PBEsol predicts that ScZr3N4 in Pm-3m has a bulk modulus of 258 GPa. r2SCAN gives Hg2BeTe3 in Imm2, #44 a bulk modulus of 45 GPa. r2SCAN gives Zr3S in P42/n, #86 a bulk modulus of 126 GPa. r2SCAN predicts that InTi4N3 in P63/mmc, #194 has a bulk modulus of 203 GPa. r2SCAN predicts that Mn7GeN2 in P4/mmm, #123 has a bulk modulus of 108 GPa. PBEsol predicts that Nb2Se3 in P21/m, #11 has a bulk modulus of 89 GPa. r2SCAN gives CrRh5 in Cmmm a bulk modulus of 241 GPa. PBEsol gives DyCr2Si2C in P4/mmm a bulk modulus of 176 GPa.